First-principles data

compound, functional, remark, result, measured
"interface of MgS with Hg0.25Zn0.4375Cd0.3125S, coherently strained to (001)-oriented MgS", HSE06+SOC, -, electron barrier from the first layer into the second -1.454 eV; hole barrier from the first layer into the second -1.119 eV; computed first layer's gap 4.539 eV; computed second layer's gap 1.967 eV, -
Sr3Cd deposited on a-Al2O3, r2SCAN with HSE06 band edges, a learned potential made the glass; doubtful, hole barrier 5.155 eV, -
interface between W(110) and Al-ended Ti3AlC2(0001), r2SCAN+rVV10, -, work of separation 4.32 J/m²; work of adhesion (at most twice the metal's surface energy) 4.32 J/m²; contact angle 84 degrees; spacing 2.20 Å, -
tetragonal SrMoO4(101) covered by hexagonal Ru(10-10), r2SCAN+rVV10, -, shortest distance across 2.16 Å; interface dipole 2.36 eV, -
orthorhombic PbZrO3(011) covered by orthorhombic PtGe(011), r2SCAN+rVV10, this method failed a lab check: work of separation, work of separation 1.26 J/m², -
Ti(0001) on LiTaO3(10−10) (lithium niobate structure), r2SCAN+rVV10, this method failed its lab check, work of separation 2.68 J/m²; work of adhesion (at most twice the metal's surface energy) 2.68 J/m²; contact angle 83 degrees, -
film of Gd3Si5 on H-terminated diamond(001), r2SCAN with HSE06 band edges, this method failed its lab check; 4f levels left out, electron barrier 3.47 eV; hole barrier 1.83 eV, -
orthorhombic SrZnO2(001)/perovskite LaRhO3(110) stack, r2SCAN+rVV10 with HSE06 band edges, -, valence offset (film less substrate) -0.97 eV; conduction offset (film less substrate) 0.74 eV, -
film of ScH2 on diamond(110), DFT-r2SCAN, -, interface energy 2.98 J/m², -
film of Au on InAs(110), r2SCAN with HSE06 band edges, this method failed a lab check: a barrier's change between two contacts on one III–V crystal; this method failed a lab check: a barrier's change between two nitrides or other such compounds on Si or Ge, electron barrier -0.25 eV; hole barrier 0.50 eV, Au on InAs: Schottky barrier for holes = 0.47 eV (interface Fermi level above valence band maximum)
GaPt on amorphous ZrO2, DFT-r2SCAN, a learned potential made the glass, work function of the parted electrode 4.473 eV; unrelaxed work of separation 1.314 J/m², -
cubic GaP(110)/tetragonal ZnSnP2(110) stack, r2SCAN+rVV10 with dielectric-dependent hybrid r2SCAN band edges, not checked against measurements, valence offset (film less substrate) -0.22 eV; conduction offset (film less substrate) 0.31 eV, -